Computed values

Crystal	Symmetry	System	Functional	Result
MgCu$_{2}$ intermetallic	Cmcm	-	r2SCAN+rVV10	total magnetic moment per atom 0.00 μB per atom
LaInS3	Pnma	-	DD-RSH-CAM with spin-orbit coupling	calculated band-gap energy 1.95 eV
CaSb4Te7	P-3m1	-	HSE06+D3	total magnetic moment per atom 0.00 μB per atom
yttrium copper silicide YCuSi$_{2}$	C2/m	(001) facet	r²SCAN	electron work function 3.95 eV
Cd5OS4	I-4m2	-	r²SCAN	κ$_{ph}$,a (300 K, r2SCAN BTE) 6.67 W/(m K); κ$_{L}$ along b at 300 K (r2SCAN, phonon BTE) 6.67 W/(m K); κ$_{L}$,c(300 K) from DFT (r2SCAN) + phonon BTE 4.33 W/(m K); MFP below which phonons contribute 50% of κ$_{lat}$ at 300 K (r²SCAN, BTE) 63.4 nm; isotopically pure average lattice thermal conductivity at 300 K (r2SCAN, BTE) 6.04 W/(m K); four-phonon scattering fraction for heat-carrying modes at 300 K from the Boltzmann transport equation with r2SCAN 29.1 %
ordered Ge$_{0.125}$Si$_{0.875}$	P$\bar{4}$3m	-	r2SCAN+rVV10	enthalpy of formation 0.00 eV/atom
Mn3Fe	Pmmm	(012) surface	r²SCAN	electron work function 4.46 eV
SrZnCl4	I41/a	(103) surface	r²SCAN	surface energy γ 0.27 J/m^2